| formula | symmetry | theory | result |
|---|---|---|---|
| Ag4CaBa3 | P4/mmm | r2SCAN | Drude plasma frequency 3.91 eV; RMS Fermi velocity 4.82 ×10⁵ m/s; product of electrical resistivity ρ and carrier mean free path λ 16.8 ×10⁻¹⁶ Ω m²; smallest intraband plasma frequency 3.87 eV; ωp,max 3.99 eV; best-axis ρλ 16.4 ×10⁻¹⁶ Ω m² |
| La4GeAs2Se | P2/m | r2SCAN+rVV10 | centroid of the occupied Se 4p PDOS (EF = 0) -3.60 eV |
| Y2TlCsS4 | P-6m2 | r2SCAN+rVV10 shifted to the HSE06 gap | RI at 589 nm (polarization ⊥ c) 2.49; c-axis refractive index at 589 nm 2.51 |
| Ba5SrBi4 | C2/m | HSE06 | computed band-gap energy 0.08 eV |